First-principles data

- a-In–Ga–Zn–O with cation ratio In:Ga:Zn = 1:1:4, O atom (bonded to 4 Zn; 3.22 Å from the defect) at interstitial H (charge -1; as H on metal; nearest metals Ga at 1.6 Å, Zn at 2.6 Å, Zn at 2.9 Å, Zn at 3.0 Å and Zn at 3.0 Å): DFT-r2SCAN (remark: such values missed their lab check; a learned potential made the glass; usually not the lowest form at this charge; the sign means little, as η is near 1) quadrupole coupling C_Q of ¹⁷O 2.38 MHz, field-gradient asymmetry η 0.98
- GaN(0001), with three F for every four top Ga atoms, A = 1.40 nm² per surface cell: r2SCAN+rVV10 (remark: the polar slab has an unscreened field) highest occupied level of the slab (relative to vacuum) -8.17 eV, lowest unoccupied level of the slab (relative to vacuum) -5.71 eV
- polar o-phase (Pca21) HfO₂ (111) film with 2 layers of metal ions and vacuum on both sides, polar axis ∥ c, 1×2 cell (90 Å²), 1 O²⁻ per cell adsorbed on the (+) face and as many removed from the (−) face, signs from as-cut P: r2SCAN on r2SCAN+rVV10 geometries (remark: not checked against measurements) energy of the crystal that it was cut from relative to the bulk monoclinic (P21/c) phase 61.7 meV per cation
- BuOH adsorbed on hydroxylated monoclinic ZrO2(-111), with 4.5 bridging OH per nm², coverage 0.75 × 10¹⁴ cm⁻², molecular state: r2SCAN+rVV10 (remark: a bond of the surface opens) deformation energy of the surface 0.72 eV, deformation energy of the adsorbate 0.25 eV, interaction energy of the deformed adsorbate and surface -2.50 eV, nonlocal dispersion term of the adsorption energy -0.37 eV
- aqueous equilibrium [CdCl3(H2O)3]⁻ + Cl⁻ ⇌ [CdCl4]²⁻ + 3 H2O: ωB97M-V/SMD//B3LYP-D4 with no outer waters (remark: this method missed its lab check; the method's mean absolute error on like measurements is 8.1 log units) log10 of the binding constant at 25 °C 9.9, standard Gibbs energy of reaction at 25 °C -56.8 kJ/mol
- diamond (carbon), Hᵢ-B(C) associate, ground-state configuration in each charge state: DFT-r2SCAN (remark: the pair may not be bound) relaxation volume (charge -2, Fermi level at the valence band top) 7.4 Å³, relaxation volume (charge -2, Fermi level at the conduction band bottom) 5.8 Å³, slope of the formation energy with tensile biaxial strain in the (001) plane (charge -2, Fermi level at the valence band top, minimum over orientations) -388 meV/%, slope of the formation energy with tensile biaxial strain in the (001) plane (charge -2, Fermi level at the valence band top, maximum over orientations) -344 meV/%, slope of the formation energy with tensile strain under uniaxial stress along [110] (charge -2, Fermi level at the valence band top, minimum over orientations) -325 meV/%, slope of the formation energy with tensile strain under uniaxial stress along [110] (charge -2, Fermi level at the valence band top, maximum over orientations) -54 meV/%
- aqueous cleavage of the Si-N bond of Si(NH2)3-NH2 (a cluster model of silicon nitride) by water (helped by NH4⁺), 3 additional explicit water molecules, 1 M etchant, associative mechanism: r2SCAN-D4/SMD//B3LYP-D4 (remark: this method missed its lab check; ωB97M-V's Si-N barriers are far below those from measured etch rates) Gibbs energy barrier at 25 °C (largest rise from the reactants or any minimum reached first) 36.1 kJ/mol, log10 of the Eyring rate per bond in s⁻¹ (25 °C, 1 mol/L of etchant) 6.5
- free pair of neutral hydrogen and strontium atoms, for the lowest-energy unrestricted determinant found: scalar-relativistic r2SCAN (remark: spin-contaminated, so the true ground state's may differ) net number of unpaired spins (0.05 Å apart) 1, net number of unpaired spins (0.07 Å apart) 1
- the gas-phase dissociation RuH2(PF3)3⁺ (rearranged) → RuH2(PF3)2 + PF3⁺: ωB97M-V//ωB97X-D3(BJ) (remark: not checked against measurements) dissociation energy at 0 K 5.08 eV
- decomposition of surface-bound SiI₃OCH(CH₃)₂ to surface-bound CH₃CH(CH₃)O and SiI₃ on silicon-terminated C54-TiSi₂(111): harmonic transition-state theory on r2SCAN+rVV10//rev-vdW-DF2 (remark: the same calculation in rev-vdW-DF2 missed its lab check on barriers; only an estimate, as no saddle converged) log10 of the forward rate constant in s⁻¹ (200 °C) 3.3, log10 of the forward rate constant in s⁻¹ (300 °C) 5.0, log10 of the forward rate constant in s⁻¹ (400 °C) 6.1, log10 of the backward rate constant in s⁻¹ (300 °C, per site at unit coverages) -1.4, log10 of the reaction probability per collision from the gas (300 °C) -6.7
- anatase TiO2 (I41/amd), Er on Ti's site, with the pure elements as reservoirs: r2SCAN with HSE06 band edges (remark: the guest's 4f shell is frozen; not checked against measurements) formation energy with Fermi level in mid gap 1.49 eV, most stable charge with Fermi level in mid gap -1 e
- (101) surface of non-polar orthorhombic (Pbcn) Hf0.5Zr0.5O2, bare, lowest termination found: r2SCAN+rVV10 (remark: not checked against measurements) surface energy 1.79 J/m²
- Mo_i in amorphous GeO₂, charge state 0, averaged over cells: DD-PBE0 on r2SCAN geometries (remark: not checked against measurements; a learned potential made the glass; a saddle is unconfirmed; a lower path may be missing) barrier to migrate 10 Å from its lowest site 8.22 eV
- gas-phase dissociative electron attachment e⁻ + ZrCpCl3 → ZrCl3 + Cp⁻: ωB97M-V//ωB97X-D3(BJ) (remark: not checked against measurements) thermochemical threshold energy at 0 K 2.44 eV
- bilayer of α-In2Se3-type Ga2Se3 (fourfold side up) on α-In2Se3-type Ga2Se3 (fourfold side down) sliding from AbBcA BaCcB to AbBcA CbAaC stacking, stacking sequence read from the bottom up, capital letters denote anions: rev-vdW-DF2 (remark: not checked against measurements) lattice constant (fixed at the lone layer's) 3.808 Å, change in the electrostatic potential step (vacuum above minus below) -108.5 mV, switchable 2D polarization (half the magnitude of the change in the vertical dipole per area) 0.480 pC/m, 2D elastic constant C11 of one layer 83.9 N/m, 2D elastic constant C12 of one layer 37.5 N/m
- gas-phase dissociative ionization e⁻ + AuMe → Au⁺ + CH3 + 2 e⁻: B2GP-PLYP-D3(BJ)//ωB97X-D3(BJ) (remark: not checked against measurements) thermochemical threshold energy at 0 K 11.87 eV
- SrTiO₃ (perovskite, 8 f.u. cell, 5 Sn in place of Ti), one special quasirandom structure, stress-free: DFT-PBEsol (remark: not checked against measurements) energy relative to 0.375 perovskite SrTiO3 + 0.625 perovskite SrSnO3 35.7 meV per formula unit
- gas-phase EI fragmentation pathway WH₄ + e⁻ → WH₃ + H⁺ + 2e⁻: B2GP-PLYP-D3(BJ)//ωB97X-D3(BJ) (remark: not checked against measurements) thermochemical threshold energy at 0 K 16.47 eV
- (0001)-oriented wurtzite Al₀.₆₇Sc₀.₃₃N between shorted (111)-oriented platinum electrodes, 8 cation planes thick, ordered alloy with zigzag chains of the rarer cation, at +1% biaxial strain, fcc Pt strained to fit the film, abrupt single-domain model, planes counted from the interface that the polarization points away from: r2SCAN+rVV10 (remark: not checked against measurements) density of states at the Fermi level in cation plane 7 0.011 per eV per cation, density of states at the Fermi level in cation plane 8 0.021 per eV per cation
- reaction Al(N(CH3)2)2(CH3)* → Al(N(CH3)2)(CH3)* + N(CH3)2* on Al-terminated Al3Ti(110): harmonic transition-state theory on r2SCAN+rVV10//rev-vdW-DF2 (remark: the same calculation in rev-vdW-DF2 missed its lab check on barriers) log10 of the forward rate constant in s⁻¹ (200 °C) 4.6, log10 of the forward rate constant in s⁻¹ (300 °C) 6.1, log10 of the forward rate constant in s⁻¹ (400 °C) 7.1, log10 of the backward rate constant in s⁻¹ (300 °C, per site at unit coverages) 4.5, log10 of the reaction probability per collision from the gas (300 °C) 0.0
- free pair of neutral tin and iodine atoms, for the lowest-energy unrestricted determinant found: scalar-relativistic Hartree-Fock (remark: unlike r2SCAN's) net number of unpaired spins (0.8 Å apart) 5
- free pair of neutral chlorine and hafnium atoms, lowest-energy state found, with respect to the isolated atoms: scalar-relativistic LDA (remark: not checked against measurements) interaction energy (0.3 Å apart) 7145.1 eV, interaction energy (0.35 Å apart) 4766.7 eV, interaction energy (0.4 Å apart) 3297.4 eV, interaction energy (0.45 Å apart) 2322.9 eV, interaction energy (0.5 Å apart) 1659.3 eV, interaction energy (0.6 Å apart) 900.3 eV
- interstitial N at the (211) twin boundary in θ-CuAl2, area per solute atom of 0.74 nm²: DFT-r2SCAN (remark: not checked against measurements) Rice-Wang change in the work of separation per solute atom (negative if embrittling) (solute left where the cleavage finds it) 0.34 eV, change in the work of separation per area (solute left where the cleavage finds it) 0.07 J/m², free-surface segregation energy from an interstitial site in bulk CuAl2 (negative if bound) (solute left where the cleavage finds it) 0.12 eV
- a-In–Ga–Zn–O with cation ratio In:Ga:Zn = 10:1:1, O atom (bonded to 4 In; 3.55 Å from the defect) at interstitial H (charge +1; as a hydroxyl; nearest metals Zn at 2.4 Å, In at 2.6 Å, Ga at 2.6 Å, In at 2.7 Å and In at 2.8 Å): DFT-r2SCAN (remark: such values missed their lab check; a learned potential made the glass) quadrupole coupling C_Q of ¹⁷O -2.85 MHz, field-gradient asymmetry η 0.51
- gas-phase dissociative electron attachment e⁻ + dmbd → CH3C(CH2)C(CH2)2 + H⁻, parent molecule: 2,3-dimethyl-1,3-butadiene: CCSD(T)//ωB97X-D3(BJ) (remark: not checked against measurements) thermochemical threshold energy at 0 K 3.14 eV
- wurtzite BeO (P63mc), Ru on Be's site: DFT-r2SCAN Bader charge of the Ru atom (defect charge -3) -0.81 e, Bader charge of the Ru atom (defect charge -4) -1.57 e
- wurtzite AlN (P63mc), Ti on Al's site, in its lowest form at each charge: DFT-HSE06 (remark: not checked against measurements) transition level above the valence band top at a hydrostatic volume change of -1.5% (+1/0) 3.592 eV, transition level above the valence band top at a hydrostatic volume change of +1.5% (+1/0) 3.509 eV, transition level above the valence band top at -2% biaxial strain in the (001) plane (+1/0) 3.841 eV, transition level above the valence band top at +2% biaxial strain in the (001) plane (+1/0) 3.252 eV, transition level above the valence band top at -1% strain under uniaxial stress along [100] in the most favourable orientation (+1/0) 3.595 eV, transition level above the valence band top at +1% strain under uniaxial stress along [100] in the most favourable orientation (+1/0) 3.486 eV
- Al(CH₃CH(CH₂)CH₃)Br₂ on the Al-terminated Al₃Ta(110) surface: rev-vdW-DF2 zero-point energy change on adsorption -0.01 eV, net Bader charge on the adsorbate -0.92 e, work function change on adsorption (one adsorbate per 1.4 nm²) 0.27 eV, highest harmonic wavenumber of the adsorbate 2989 cm-1
- a-In–Ga–Zn–O with cation ratio In:Ga:Zn = 4:2:3, In atom (bonded to 6 O; 2.55 Å from the defect) at an O vacancy holding one H (charge +1; as H on metal; the missing O was bonded to 2 In and 2 Zn; nearest metals Zn at 1.8 Å, Zn at 1.9 Å, In at 2.0 Å, In at 2.6 Å and In at 3.7 Å): HSE06 on r2SCAN geometries (remark: such values missed their lab check, which had only other elements; a learned potential made the glass) quadrupole coupling C_Q of ¹¹⁵In -238 MHz
- SiO₂/Si₀.₇₅Ge₀.₂₅(001) system with the in-plane lattice parameter fixed to that of Si, Si atom (bonded to 1 H at 1.48 Å and 3 Si at 2.36 to 2.42 Å; 0.8 Å into the Si0.75Ge0.25 from the interface) in a stack: HSE06 ΔSCF (remark: atoms' shifts narrowly missed their lab check; one small model of the interface; the alloy is an ordered stand-in; the frozen core made Si's shifts 12% too large in test molecules) core-level Si 2p binding-energy shift (relative to the mean line inside the Si0.75Ge0.25) 0.14 eV
- CH₃NC(CH₂)NCH(ads) → CH₃NCCH₂(ads) + HCN(ads) on Ru(101̄1): harmonic transition-state theory on RPBE//rev-vdW-DF2 log10 of the forward rate constant in s⁻¹ (200 °C) 8.6, log10 of the forward rate constant in s⁻¹ (300 °C) 9.5, log10 of the forward rate constant in s⁻¹ (400 °C) 10.1, log10 of the backward rate constant in s⁻¹ (300 °C, per site at unit coverages) 0.0
- monolayer of MoS2, then modified (added O: 5.7 per nm²), recoil ejection of MoO6S from the surface, 1.40 nm² cell, 0 K, initial velocity along the outward normal given to the whole MoO₆S unit, which is anchored by 1 Mo-O bond and whose Mo sits 2.66 Å below the top atom: DFT-r2SCAN length of its Mo-O bond to the surface (before the kick) 2.06 Å, Mo-S bond length within the group (before the kick) 2.77 Å, mean Mo-O bond length within the group (before the kick) 1.89 Å, mean O-S bond length within the group (before the kick) 1.50 Å, total Bader charge of the group (before the kick) -0.28 e, Bader charge of the kicked Mo (before the kick) 2.32 e